First-principles data

Cd4 S2 Se1 Te1 [P3m1], P3m1 ordering, 30% unlike pairs by GGA-PBEsol => energy difference ΔE with respect to the P3m1 arrangement having 40% dissimilar-atom pairs -0.873 meV/atom